DFT (PBEsol) run on monoclinic Mn2SrF6 (space group No. 12), Zn_Mn, sublattice concentration 1/8 (remark: not the ground state) finished: calculated widest DOS gap near the Fermi level EF = 1.755 eV, calculated highest occupied to lowest unoccupied eigenvalue gap = 1.755 eV
DFT (r2SCAN) run on tetragonal CsBC4N4 (space group No. 88) finished: calculated widest DOS gap near the Fermi level EF = 6.755 eV, calculated highest occupied to lowest unoccupied eigenvalue gap = 6.755 eV
DFT (r2SCAN) run on rhombohedral Ga6InP7 (space group No. 160), V_Ga^× (site 5 of 6), 42-atom host supercell (remark: doubtful: the moment doesn't fit the electron count, so bands are partly filled on this k-mesh) finished: calculated widest DOS gap near the Fermi level EF = 0.858 eV, calculated highest occupied to lowest unoccupied eigenvalue gap = 0.000 eV
M05-2X run on rhombohedral antimony telluride (space group No. 166), Cr_Sb, sublattice concentration 1/14 finished: calculated widest DOS gap near the Fermi level EF = 2.099 eV, calculated highest occupied to lowest unoccupied eigenvalue gap = 2.099 eV, total spin magnetic moment of the cell = 3 μB, maximum local spin moment = 3.574 μB; vs observed: undoped Sb2Te3 (tetradymite, R-3m): band gap 0.3 eV (298 K)